Simulation summary

DFT-r2SCAN gives LiBaPd (P4/nmm, no. 129) a V/N of 26.1 Å3/atom.

r²SCAN+rVV10 predicts that TlNdP<sub>2</sub>S<sub>7</sub> (P2<sub>1</sub>/c, no. 14) has a V/N of 24.2 Å3/atom.

DFT-r2SCAN predicts that SnTa<sub>4</sub>O<sub>11</sub> (P2/c, no. 13) has a V/N of 12.5 Å3/atom.

DFT-r2SCAN gives Os<sub>2</sub>Ir<sub>3</sub>Pd<sub>2</sub> (R-3m, no. 166) (treated as non-magnetic) a V/N of 14.3 Å3/atom.

DFT-r2SCAN gives CsAlAs<sub>2</sub>SeS<sub>4</sub> (P1, no. 1) a V/N of 29.0 Å3/atom.

r²SCAN+rVV10 gives ordered GeTe<sub>0.5</sub>Se<sub>0.5</sub> (R3m, no. 160) a V/N of 26.0 Å3/atom.

DFT-r2SCAN gives Ti<sub>2</sub>Hg<sub>2</sub>N (P-3m1, no. 164) a V/N of 15.8 Å3/atom.

r²SCAN+rVV10 predicts that Pa2GeO6 (Cc) has a V/N of 14.6 Å3/atom.

DFT-r2SCAN predicts that CaFe<sub>4</sub>Ga<sub>2</sub> (P4<sub>2</sub>/mnm, no. 136) has a V/N of 15.6 Å3/atom.

r²SCAN+rVV10 predicts that ScInSnS3 (P21/m) has a V/N of 24.2 Å3/atom.

DFT-r2SCAN gives CuAsTe (P-3m1, no. 164) a V/N of 24.9 Å3/atom.

DFT-r2SCAN predicts that LaNi<sub>2</sub>Ir<sub>3</sub> (Cm, no. 8) has a V/N of 16.7 Å3/atom.

r²SCAN+rVV10 predicts that Ge<sub>2</sub>Se<sub>3</sub> (R-3m, no. 166) has a V/N of 22.1 Å3/atom.

DFT-r2SCAN predicts that Sc<sub>8</sub>C<sub>3</sub>N (R-3m, no. 166) has a V/N of 17.2 Å3/atom.

r²SCAN+U gives SrCrO<sub>3</sub> (P4/mmm, no. 123) a V/N of 11.1 Å3/atom.

DFT-r2SCAN predicts that Rb<sub>3</sub>CuSi<sub>4</sub> (Pmmn, no. 59) has a V/N of 30.8 Å3/atom.